Relaxed structures from a DFT study of La on Hf's site next to Ta on Hf's site in HfO2 (Pca21)

They can include metastable forms and reference structures, such as a clean host or a free molecule. Learned potentials proposed many of the starting structures, and made any amorphous part.

A periodic cell (Hf46LaO96Ta), relaxed in HSE06:
144
Lattice="-5.245 -10.0681 5.0615 -5.245 5.0341 -10.1229 5.245 -5.0341 -10.1229" pbc="T T T"
Hf -0.179 -1.194 -17.692
O -1.29 -4.744 -16.511
O -1.408 0.193 -16.442
O -0.685 -2.136 -15.857
Hf 0.168 -3.87 -15.174
Hf -2.453 -1.171 -15.162
La -2.55 -6.299 -15.134
O -3.834 -0.156 -13.918
O -1.214 0.197 -13.903
O -3.965 -5.08 -13.805
O -1.154 -4.783 -13.82
O -4.444 -7.816 -13.508
O -4.525 -2.77 -13.376
O 0.735 -2.839 -13.361
O -1.918 -2.143 -13.343
O -1.841 -7.243 -13.081
Hf -5.41 -6.182 -12.661
Hf 2.451 -3.856 -12.651
Hf -2.805 -8.919 -12.617
Hf -0.148 -6.198 -12.594
Hf -2.783 -3.829 -12.615
Hf -0.166 -1.174 -12.644
Hf -2.79 1.178 -12.645
O -4.033 -10.259 -11.389
O -1.396 -9.881 -11.388
O 1.236 -5.21 -11.366
O 3.834 -4.859 -11.382
O -4.036 -0.19 -11.381
O -1.411 0.199 -11.378
O -4.017 -5.234 -11.347
O -1.401 -4.829 -11.34
O -5.936 -7.21 -10.852
O -3.333 -7.923 -10.806
O -3.329 -2.852 -10.828
O 1.924 -2.86 -10.842
O -5.964 -2.173 -10.833
O -0.702 -2.163 -10.827
O -3.327 2.14 -10.818
O -0.65 -7.159 -10.715
Hf -2.453 -11.247 -10.117
Hf -5.081 -8.901 -10.102
Hf 0.18 -8.889 -10.099
Hf -2.45 -6.217 -10.112
Hf 2.782 -6.223 -10.106
Hf -5.061 -3.853 -10.116
Hf 0.168 -3.855 -10.108
Hf -2.447 -1.164 -10.112
Hf -5.084 1.159 -10.105
O -3.832 -10.258 -8.855
O -1.217 -9.875 -8.854
O 1.406 -5.222 -8.85
O -6.481 -4.83 -8.862
O -3.829 -0.182 -8.851
O -6.47 0.101 -8.879
O -1.218 0.197 -8.853
O -3.848 -5.232 -8.84
O 4.025 -4.858 -8.843
O -1.222 -4.832 -8.838
O -1.895 -12.255 -8.332
O -4.557 -7.906 -8.292
O 0.721 -7.892 -8.312
O -7.161 -7.206 -8.329
O -1.935 -7.196 -8.278
O 3.332 -7.223 -8.308
O -4.519 -2.853 -8.339
O 0.716 -2.859 -8.306
O -7.208 -2.297 -8.274
O -1.91 -2.164 -8.301
O -4.552 2.155 -8.299
Ta -8.062 -3.903 -7.654
Hf -0.188 -11.235 -7.593
Hf -2.803 -8.891 -7.579
Hf 2.451 -8.899 -7.563
Hf -5.42 -6.209 -7.596
Hf -0.173 -6.208 -7.6
Hf -2.786 -3.86 -7.589
Hf 2.455 -3.865 -7.586
Hf -5.373 -1.167 -7.573
Hf -0.166 -1.173 -7.59
Hf -2.785 1.181 -7.586
O 1.09 -10.128 -6.384
O -9.283 -5.342 -6.372
O -6.729 -4.853 -6.41
O -4.048 -10.248 -6.318
O -1.457 -9.904 -6.327
O -4.044 -5.223 -6.324
O 1.215 -5.227 -6.327
O -1.402 -4.842 -6.325
O -3.982 -0.215 -6.322
O -1.39 0.201 -6.328
O -8.627 -3.111 -5.994
O -5.823 -2.249 -5.871
O -0.675 -12.247 -5.785
O -3.336 -7.893 -5.765
O 1.935 -7.892 -5.756
O -5.958 -7.183 -5.778
O -0.716 -7.187 -5.789
O -3.26 -2.897 -5.759
O 1.925 -2.868 -5.787
O -0.679 -2.156 -5.771
O -3.324 2.171 -5.784
Hf 0.142 -13.996 -5.093
Hf -2.458 -11.245 -5.051
Hf -5.084 -8.886 -5.058
Hf -7.721 -6.215 -5.075
Hf -2.453 -6.203 -5.061
Hf -5.039 -3.861 -5.051
Hf 0.171 -3.864 -5.068
Hf -2.44 -1.177 -5.06
Hf 0.138 -8.846 -5.03
O -3.851 -10.261 -3.794
O -1.259 -9.864 -3.8
O -9.112 -5.231 -3.813
O -3.838 -5.24 -3.785
O -6.477 -4.833 -3.833
O -1.219 -4.835 -3.799
O -3.812 -0.18 -3.792
O -1.187 0.173 -3.798
O -1.922 -7.201 -3.254
O -4.522 -2.857 -3.259
O 0.715 -2.851 -3.262
O -1.89 -12.249 -3.248
O -4.553 -7.9 -3.239
O -7.173 -7.189 -3.245
O -1.927 -2.18 -3.244
Hf -2.799 -8.89 -2.534
Hf -5.423 -6.2 -2.54
Hf -0.177 -6.184 -2.52
Hf -2.8 -3.864 -2.532
Hf -0.199 -1.216 -2.53
O -4.019 -10.267 -1.258
O -1.396 -9.881 -1.276
O -4.025 -5.233 -1.263
O -1.42 -4.84 -1.265
O -3.331 -7.907 -0.723
O -5.945 -7.201 -0.722
O -3.327 -2.868 -0.726
O -0.719 -2.189 -0.714
Hf -2.43 -11.261 -0.026
Hf -5.082 -8.892 -0.021
Hf -2.468 -6.206 -0.022
O -3.783 -10.22 1.264
O -3.83 -5.255 1.27
O -4.512 -7.937 1.81

A periodic cell (Hf46LaO96Ta, charge -1, net moment 1 μB), relaxed in HSE06:
144
Lattice="-5.245 -10.0681 5.0615 -5.245 5.0341 -10.1229 5.245 -5.0341 -10.1229" pbc="T T T"
Hf -0.167 -1.21 -17.666
O -1.394 -4.836 -16.453
O -1.407 0.194 -16.394
O -0.711 -2.179 -15.868
Hf -2.428 -6.185 -15.184
Hf 0.182 -3.87 -15.179
Hf -2.456 -1.174 -15.157
O -3.854 -5.239 -13.922
O -1.214 -4.83 -13.908
O -3.837 -0.182 -13.907
O -1.218 0.194 -13.891
O -1.912 -7.213 -13.376
O -4.541 -2.871 -13.361
O 0.69 -2.868 -13.372
O -1.929 -2.164 -13.347
O -4.479 -7.829 -12.973
Hf -2.797 -3.868 -12.65
Hf -2.765 -8.894 -12.571
Ta -5.436 -6.18 -12.615
Hf -0.176 -6.21 -12.647
Hf 2.44 -3.855 -12.647
Hf -0.171 -1.172 -12.645
Hf -2.793 1.183 -12.626
O -1.383 -9.893 -11.379
O -4.034 -5.244 -11.407
O 1.166 -5.216 -11.377
O 3.717 -4.966 -11.432
O -1.424 -4.85 -11.383
O -4.028 -0.205 -11.381
O -1.405 0.189 -11.375
O -4.038 -10.266 -11.33
O -5.944 -2.188 -10.857
O -5.973 -7.195 -10.845
O -0.705 -7.21 -10.842
O -3.324 -2.884 -10.829
O 1.905 -2.854 -10.844
O -0.708 -2.168 -10.835
O -3.31 2.139 -10.796
O -3.254 -7.963 -10.665
Hf -2.472 -11.245 -10.123
Hf -5.084 -8.882 -10.108
Hf 0.178 -8.898 -10.134
Hf -2.447 -6.209 -10.095
Hf 2.763 -6.249 -10.09
Hf -5.073 -3.865 -10.116
Hf 0.165 -3.857 -10.117
Hf -2.45 -1.181 -10.118
Hf -5.072 1.167 -10.107
O -1.244 -9.849 -8.876
O -3.845 -5.223 -8.862
O -6.464 -4.848 -8.864
O -1.223 -4.837 -8.85
O -3.831 -0.207 -8.85
O -6.449 0.159 -8.859
O -1.215 0.181 -8.856
O -3.856 -10.268 -8.828
O 1.364 -5.237 -8.85
O 3.905 -4.988 -8.73
O -1.934 -12.254 -8.383
O -4.575 -7.892 -8.276
O 0.695 -7.897 -8.316
O 3.34 -7.294 -8.306
O -7.174 -7.198 -8.303
O -1.923 -7.164 -8.259
O -4.531 -2.871 -8.313
O 0.726 -2.857 -8.307
O -7.131 -2.187 -8.338
O -1.909 -2.175 -8.308
O -4.543 2.145 -8.291
Hf -0.195 -11.2 -7.656
Hf -2.817 -8.865 -7.602
Hf 2.441 -8.917 -7.581
Hf -5.426 -6.193 -7.574
Hf -0.167 -6.204 -7.575
Hf -8.039 -3.861 -7.588
Hf -2.787 -3.862 -7.587
Hf 2.45 -3.883 -7.58
Hf -5.401 -1.183 -7.586
Hf -0.164 -1.173 -7.589
Hf -2.786 1.169 -7.592
O -9.178 -5.311 -6.366
O -4.034 -10.242 -6.314
O 1.194 -10.242 -6.342
O -1.421 -9.732 -6.326
O -4.017 -5.218 -6.332
O 1.223 -5.218 -6.314
O -6.618 -4.811 -6.32
O -1.395 -4.827 -6.322
O -4.013 -0.192 -6.323
O -1.401 0.189 -6.324
O -0.863 -12.056 -5.987
O -8.457 -2.772 -5.871
O -3.347 -7.876 -5.769
O 1.915 -7.899 -5.768
O -5.964 -7.189 -5.775
O -3.309 -2.867 -5.78
O 1.915 -2.855 -5.779
O -0.693 -2.165 -5.78
O -5.888 -2.13 -5.753
O -3.339 2.171 -5.793
O -0.678 -7.162 -5.737
Hf -2.465 -11.188 -5.083
Hf -5.088 -8.874 -5.054
Hf 0.159 -8.897 -5.063
Hf -2.444 -6.203 -5.062
Hf -5.069 -3.852 -5.055
Hf -2.439 -1.178 -5.051
La 0.062 -13.781 -4.963
Hf -7.715 -6.181 -5.047
Hf 0.173 -3.85 -5.046
O -3.849 -10.247 -3.781
O -1.237 -9.869 -3.766
O -3.828 -5.218 -3.805
O -6.443 -4.849 -3.793
O -1.209 -4.846 -3.794
O -3.835 -0.192 -3.79
O -1.211 0.188 -3.793
O -9.024 -5.263 -3.672
O -1.84 -12.321 -3.35
O -4.537 -7.893 -3.251
O -1.903 -2.197 -3.271
O -7.144 -7.227 -3.242
O -1.923 -7.196 -3.243
O -4.533 -2.864 -3.236
O 0.707 -2.863 -3.233
Hf -2.804 -8.883 -2.524
Hf -5.416 -6.212 -2.532
Hf -0.167 -6.212 -2.532
Hf -2.785 -3.869 -2.537
Hf -0.169 -1.17 -2.498
O -4.029 -10.254 -1.267
O -1.405 -9.897 -1.28
O -4.021 -5.235 -1.277
O -1.401 -4.853 -1.266
O -3.322 -7.903 -0.715
O -5.949 -7.201 -0.722
O -3.333 -2.882 -0.73
O -0.699 -2.187 -0.697
Hf -2.466 -11.241 0.015
Hf -5.082 -8.891 0.01
Hf -2.436 -6.217 0.001
O -3.852 -10.242 1.248
O -3.83 -5.211 1.238
O -4.542 -7.878 1.807

A periodic cell (Hf46LaO96Ta, charge -3, net moment 1 μB), relaxed in HSE06:
144
Lattice="-5.245 -10.0681 5.0615 -5.245 5.0341 -10.1229 5.245 -5.0341 -10.1229" pbc="T T T"
Hf -0.175 -1.189 -17.663
O -1.391 -4.826 -16.458
O -1.356 0.222 -16.336
O -0.721 -2.175 -15.872
Hf -2.413 -6.179 -15.198
Hf 0.183 -3.868 -15.191
Hf -2.469 -1.165 -15.158
O -3.726 -5.122 -14.047
O -1.155 -4.853 -13.91
O -3.858 -0.215 -13.885
O -1.228 0.192 -13.859
O -1.935 -7.205 -13.372
O 0.691 -2.857 -13.401
O -1.938 -2.185 -13.351
O -4.564 -2.879 -13.339
O -4.574 -7.892 -12.872
Hf -2.821 -3.916 -12.658
Hf 2.441 -3.843 -12.663
Hf -2.801 -8.872 -12.565
Hf -0.166 -6.208 -12.649
Hf -0.19 -1.192 -12.634
Hf -2.812 1.186 -12.615
Ta -5.866 -6.432 -12.412
O -1.378 -9.881 -11.401
O -4.035 -5.28 -11.42
O 1.167 -5.195 -11.399
O 3.708 -4.955 -11.423
O -1.412 -4.84 -11.385
O -4.037 -0.201 -11.365
O -1.421 0.185 -11.362
O -4.018 -10.29 -11.333
O 1.86 -2.82 -10.913
O -0.711 -7.193 -10.849
O -3.331 -2.882 -10.828
O -5.925 -2.157 -10.815
O -0.711 -2.161 -10.807
O -3.303 2.129 -10.754
O -3.216 -8 -10.621
O -5.78 -7.037 -10.411
Hf 0.177 -8.877 -10.152
Hf -2.466 -11.236 -10.149
Hf -5.051 -8.903 -10.058
Hf -2.477 -6.187 -10.125
Hf 2.747 -6.214 -10.05
Hf -5.058 -3.906 -10.147
Hf 0.195 -3.867 -10.095
Hf -2.462 -1.188 -10.113
Hf -5.082 1.181 -10.101
O -1.245 -9.836 -8.899
O 1.319 -5.251 -8.88
O -3.858 -5.229 -8.858
O -1.246 -4.808 -8.852
O -6.447 0.165 -8.856
O -1.224 0.195 -8.854
O -3.851 -10.266 -8.838
O -6.489 -4.807 -8.833
O -3.835 -0.205 -8.844
O 3.898 -4.981 -8.688
O -1.934 -12.25 -8.423
O 0.686 -7.893 -8.327
O 3.339 -7.295 -8.306
O -4.52 -2.871 -8.302
O -7.147 -2.166 -8.314
O -1.904 -2.169 -8.29
O -4.55 2.151 -8.278
O -4.576 -7.935 -8.18
O -7.222 -7.166 -8.178
O -1.925 -7.136 -8.249
O 0.781 -2.835 -8.249
Hf -0.179 -11.189 -7.702
Hf 2.431 -8.911 -7.583
Hf -2.8 -8.84 -7.611
Hf -5.453 -6.2 -7.6
Hf -0.138 -6.173 -7.581
Hf -8.042 -3.875 -7.596
Hf -2.793 -3.871 -7.588
Hf -5.399 -1.192 -7.596
Hf -0.164 -1.161 -7.596
Hf -2.792 1.172 -7.598
Hf 2.568 -3.645 -7.426
O 1.185 -10.242 -6.386
O -9.177 -5.313 -6.372
O -4.046 -10.225 -6.347
O -1.402 -9.719 -6.342
O -4.014 -5.232 -6.339
O 1.246 -5.199 -6.315
O -6.615 -4.807 -6.315
O -1.388 -4.828 -6.318
O -4.01 -0.199 -6.328
O -1.406 0.191 -6.325
O -0.863 -12.076 -6.081
O -8.462 -2.776 -5.862
O 1.902 -7.88 -5.791
O -3.29 -2.88 -5.768
O -0.663 -2.162 -5.766
O -5.865 -2.138 -5.76
O -3.332 2.165 -5.798
O -3.319 -7.901 -5.738
O -5.943 -7.171 -5.739
O -0.66 -7.159 -5.719
O 1.938 -2.955 -5.525
Hf -2.461 -11.159 -5.178
Hf -5.09 -8.875 -5.063
Hf -2.428 -6.223 -5.061
Hf -5.066 -3.868 -5.066
Hf -2.43 -1.181 -5.055
La 0.041 -13.773 -4.96
Hf 0.175 -8.921 -5.026
Hf -7.71 -6.176 -5.049
Hf 0.159 -3.879 -5.019
O -3.864 -10.273 -3.815
O -1.267 -9.966 -3.758
O -3.826 -5.226 -3.809
O -1.227 -4.866 -3.776
O -6.439 -4.848 -3.801
O -3.814 -0.189 -3.8
O -1.212 0.194 -3.792
O -1.75 -12.431 -3.706
O -9.024 -5.254 -3.685
O -1.911 -2.194 -3.273
O -4.539 -7.91 -3.247
O -7.15 -7.215 -3.23
O -1.924 -7.223 -3.233
O -4.54 -2.869 -3.242
O 0.65 -2.907 -3.146
Hf -2.802 -8.927 -2.534
Hf -5.411 -6.211 -2.545
Hf -0.171 -6.226 -2.508
Hf -2.79 -3.868 -2.536
Hf -0.173 -1.17 -2.492
O -4.05 -10.232 -1.278
O -4.026 -5.219 -1.29
O -1.413 -4.841 -1.259
O -1.371 -9.779 -1.215
O -3.327 -7.891 -0.729
O -5.945 -7.191 -0.733
O -3.335 -2.854 -0.739
O -0.697 -2.167 -0.674
Hf -2.445 -11.249 -0.006
Hf -5.079 -8.889 0.004
Hf -2.43 -6.228 0.002
O -3.882 -10.244 1.239
O -3.824 -5.191 1.209
O -4.524 -7.864 1.775

A periodic cell (Hf46LaO96Ta), relaxed in DD-r2SCAN (21.2% exact exchange):
144
Lattice="-5.2256 -10.0338 5.043 -5.2256 5.0169 -10.086 5.2256 -5.0169 -10.086" pbc="T T T"
Hf -0.178 -1.19 -17.632
O -1.278 -4.724 -16.457
O -1.395 0.196 -16.387
O -3.291 -2.858 -15.813
O -0.676 -2.123 -15.791
La -2.545 -6.282 -15.085
Hf 0.167 -3.859 -15.123
Hf -2.445 -1.167 -15.111
O -3.829 -0.164 -13.873
O -1.219 0.201 -13.857
O -3.959 -5.067 -13.761
O -1.155 -4.761 -13.775
O -4.432 -7.798 -13.452
O -4.515 -2.77 -13.318
O 0.727 -2.838 -13.303
O -1.918 -2.129 -13.286
O -1.847 -7.206 -13.011
Hf -2.794 -8.893 -12.573
Hf -5.39 -6.161 -12.618
Hf -0.145 -6.176 -12.553
Hf -2.772 -3.82 -12.575
Hf 2.443 -3.847 -12.61
Hf -0.165 -1.169 -12.601
Hf -2.779 1.169 -12.603
O -4.01 -10.231 -11.352
O -1.383 -9.843 -11.349
O -3.995 -5.224 -11.312
O 1.24 -5.199 -11.331
O -1.387 -4.807 -11.304
O 3.828 -4.839 -11.347
O -4.014 -0.196 -11.345
O -1.398 0.202 -11.342
O -3.315 -7.908 -10.753
O -5.907 -7.181 -10.803
O -3.31 -2.852 -10.78
O 1.925 -2.86 -10.794
O -5.935 -2.159 -10.785
O -0.693 -2.149 -10.779
O -3.307 2.123 -10.769
O -0.638 -7.128 -10.666
Hf -2.445 -11.209 -10.084
Hf -5.063 -8.876 -10.068
Hf 0.178 -8.863 -10.067
Hf -2.441 -6.196 -10.083
Hf 2.771 -6.202 -10.075
Hf -5.043 -3.844 -10.084
Hf 0.167 -3.845 -10.075
Hf -2.439 -1.159 -10.08
Hf -5.067 1.152 -10.073
O -6.456 0.108 -8.851
O -3.826 -10.231 -8.827
O -1.221 -9.836 -8.825
O -3.842 -5.223 -8.816
O 1.394 -5.211 -8.824
O -6.467 -4.808 -8.833
O -1.225 -4.812 -8.812
O 4.003 -4.837 -8.816
O -3.824 -0.189 -8.825
O -1.222 0.2 -8.826
O -1.894 -12.208 -8.294
O -4.548 -7.891 -8.251
O 0.713 -7.874 -8.275
O -7.142 -7.175 -8.29
O 3.314 -7.192 -8.27
O -4.509 -2.854 -8.301
O 0.707 -2.858 -8.267
O -1.91 -2.151 -8.262
O -4.542 2.139 -8.261
O -1.935 -7.165 -8.24
O -7.186 -2.281 -8.232
Hf -0.187 -11.197 -7.571
Hf -2.791 -8.865 -7.555
Hf -5.398 -6.19 -7.573
Hf -0.172 -6.187 -7.579
Ta -8.032 -3.896 -7.63
Hf -2.775 -3.851 -7.567
Hf 2.447 -3.856 -7.563
Hf -5.355 -1.165 -7.552
Hf -0.165 -1.168 -7.566
Hf -2.776 1.172 -7.563
Hf 2.443 -8.873 -7.541
O 1.088 -10.096 -6.369
O -9.239 -5.335 -6.358
O -6.69 -4.831 -6.388
O -4.025 -10.221 -6.299
O -1.445 -9.866 -6.307
O -4.019 -5.215 -6.309
O 1.218 -5.217 -6.31
O -1.388 -4.822 -6.309
O -3.961 -0.221 -6.306
O -1.378 0.203 -6.31
O -8.587 -3.12 -5.964
O -0.662 -12.2 -5.756
O -0.707 -7.156 -5.761
O 1.924 -2.868 -5.758
O -5.789 -2.234 -5.841
O -3.305 2.155 -5.755
O -3.317 -7.875 -5.735
O -5.929 -7.153 -5.747
O -3.241 -2.9 -5.73
O -0.67 -2.142 -5.741
Hf 0.14 -13.953 -5.079
Hf -7.693 -6.195 -5.059
Hf 0.17 -3.856 -5.055
Hf -2.449 -11.206 -5.037
Hf -5.065 -8.86 -5.043
Hf 0.135 -8.819 -5.017
Hf -2.445 -6.181 -5.048
Hf -5.023 -3.856 -5.04
Hf -2.434 -1.175 -5.047
O -3.844 -10.233 -3.785
O -1.262 -9.827 -3.79
O -9.088 -5.222 -3.804
O -3.833 -5.231 -3.778
O -6.464 -4.809 -3.821
O -1.223 -4.815 -3.791
O -3.806 -0.187 -3.783
O -1.191 0.177 -3.789
O -1.889 -12.202 -3.228
O -4.543 -7.883 -3.217
O -7.154 -7.157 -3.224
O -1.921 -7.17 -3.233
O -4.516 -2.858 -3.24
O 0.706 -2.852 -3.243
O -1.928 -2.166 -3.225
Hf -2.788 -8.863 -2.528
Hf -5.403 -6.178 -2.534
Hf -0.176 -6.161 -2.516
Hf -2.791 -3.855 -2.528
Hf -0.197 -1.211 -2.528
O -3.997 -10.24 -1.259
O -1.384 -9.843 -1.274
O -4.003 -5.222 -1.265
O -1.407 -4.819 -1.266
O -3.312 -7.89 -0.71
O -5.916 -7.17 -0.71
O -3.308 -2.868 -0.717
O -0.709 -2.175 -0.705
Hf -2.423 -11.224 -0.03
Hf -5.065 -8.866 -0.026
Hf -2.459 -6.185 -0.026
O -3.779 -10.194 1.254
O -3.825 -5.245 1.259
O -4.5 -7.919 1.812

A periodic cell (Hf46LaO96Ta, charge -1, net moment 1 μB), relaxed in DD-r2SCAN (21.2% exact exchange):
144
Lattice="-5.2256 -10.0338 5.043 -5.2256 5.0169 -10.086 5.2256 -5.0169 -10.086" pbc="T T T"
Hf -0.168 -1.204 -17.606
O -1.383 -4.814 -16.397
O -1.397 0.197 -16.34
O -0.704 -2.164 -15.801
Hf -2.421 -6.16 -15.132
Hf 0.179 -3.859 -15.128
Hf -2.45 -1.169 -15.106
O -3.849 -5.23 -13.873
O -1.219 -4.808 -13.862
O -3.833 -0.188 -13.86
O -1.224 0.2 -13.846
O -1.915 -7.181 -13.317
O -4.533 -2.871 -13.303
O 0.678 -2.866 -13.315
O -1.931 -2.149 -13.289
O -4.474 -7.818 -12.906
Ta -5.416 -6.16 -12.571
Hf -0.177 -6.187 -12.605
Hf -2.787 -3.857 -12.607
Hf 2.428 -3.845 -12.606
Hf -0.173 -1.165 -12.603
Hf -2.784 1.177 -12.584
Hf -2.754 -8.869 -12.529
O -4.01 -5.232 -11.367
O 3.704 -4.949 -11.397
O -4.017 -10.238 -11.294
O -1.371 -9.855 -11.342
O 1.166 -5.204 -11.339
O -1.412 -4.827 -11.345
O -4.008 -0.21 -11.345
O -1.394 0.194 -11.338
O -5.951 -7.164 -10.79
O -0.698 -7.178 -10.793
O -3.308 -2.881 -10.781
O 1.905 -2.852 -10.795
O -5.918 -2.174 -10.809
O -0.7 -2.153 -10.787
O -3.293 2.123 -10.747
O -3.236 -7.944 -10.615
Hf -2.465 -11.206 -10.089
Hf -5.067 -8.854 -10.078
Hf 0.175 -8.87 -10.101
Hf -2.44 -6.185 -10.062
Hf 2.749 -6.225 -10.057
Hf -5.057 -3.854 -10.083
Hf 0.162 -3.846 -10.083
Hf -2.444 -1.175 -10.085
Hf -5.056 1.161 -10.073
O -3.852 -10.239 -8.802
O -1.25 -9.809 -8.85
O -3.841 -5.212 -8.833
O 1.35 -5.224 -8.821
O -6.45 -4.825 -8.836
O -1.228 -4.815 -8.823
O -3.827 -0.212 -8.823
O -6.436 0.165 -8.831
O -1.22 0.186 -8.828
O 3.881 -4.968 -8.703
O -1.936 -12.204 -8.342
O 0.684 -7.878 -8.277
O 3.319 -7.261 -8.266
O -7.158 -7.164 -8.261
O -4.524 -2.869 -8.274
O 0.714 -2.854 -8.269
O -7.113 -2.172 -8.299
O -1.911 -2.16 -8.269
O -4.535 2.129 -8.251
O -4.568 -7.873 -8.238
O -1.926 -7.131 -8.218
Hf -0.197 -11.157 -7.632
Hf 2.432 -8.89 -7.557
Hf -2.809 -8.836 -7.581
Hf -5.408 -6.17 -7.551
Hf -2.779 -3.851 -7.562
Hf 2.437 -3.871 -7.554
Hf -8.01 -3.85 -7.564
Hf -5.383 -1.177 -7.562
Hf -0.166 -1.167 -7.564
Hf -2.777 1.162 -7.568
Hf -0.168 -6.182 -7.55
O -4.015 -10.211 -6.297
O 1.197 -10.213 -6.322
O -1.411 -9.69 -6.312
O -9.139 -5.301 -6.348
O -3.997 -5.206 -6.312
O 1.224 -5.207 -6.295
O -6.588 -4.789 -6.302
O -1.385 -4.805 -6.303
O -3.992 -0.198 -6.305
O -1.39 0.194 -6.306
O -0.853 -11.997 -5.956
O -8.414 -2.772 -5.84
O -0.687 -2.151 -5.751
O -3.321 2.155 -5.762
O -3.331 -7.857 -5.74
O 1.913 -7.881 -5.737
O -5.937 -7.158 -5.745
O -0.671 -7.13 -5.705
O -3.293 -2.865 -5.749
O 1.91 -2.853 -5.749
O -5.86 -2.114 -5.721
Hf -2.461 -11.145 -5.068
La 0.058 -13.733 -4.952
Hf 0.156 -8.869 -5.047
Hf -5.073 -8.846 -5.039
Hf -7.688 -6.16 -5.031
Hf -2.438 -6.181 -5.047
Hf -5.054 -3.84 -5.04
Hf 0.168 -3.84 -5.031
Hf -2.434 -1.173 -5.037
O -3.845 -10.217 -3.771
O -1.242 -9.831 -3.759
O -3.824 -5.207 -3.794
O -6.429 -4.827 -3.782
O -1.215 -4.825 -3.784
O -3.831 -0.199 -3.78
O -1.218 0.194 -3.784
O -8.999 -5.253 -3.663
O -1.843 -12.271 -3.329
O -1.904 -2.183 -3.252
O -4.529 -7.875 -3.229
O -7.124 -7.196 -3.22
O -1.925 -7.164 -3.221
O -4.526 -2.863 -3.214
O 0.695 -2.862 -3.212
Hf -2.796 -8.855 -2.518
Hf -5.396 -6.189 -2.527
Hf -0.168 -6.19 -2.527
Hf -2.776 -3.858 -2.531
Hf -0.171 -1.165 -2.494
O -4.009 -10.225 -1.266
O -1.396 -9.857 -1.28
O -4 -5.224 -1.276
O -1.39 -4.831 -1.266
O -3.306 -7.885 -0.703
O -5.922 -7.169 -0.709
O -3.316 -2.881 -0.72
O -0.693 -2.173 -0.685
Hf -2.461 -11.201 0.013
Hf -5.066 -8.862 0.007
Hf -2.43 -6.194 -0.003
O -3.85 -10.214 1.24
O -3.825 -5.199 1.229
O -4.535 -7.86 1.813
